Within PET-MAD-S 1.6 (machine-learned potential), a phosphorus substitutional on sulfur (site 3 of 3) in TaMo3S6Se2 (P-6m2) (on 1 of 18 sublattice sites) (remark: doubtful: it includes the strain energy of another functional's geometry) is found to have a substitution energy of 1.38 eV.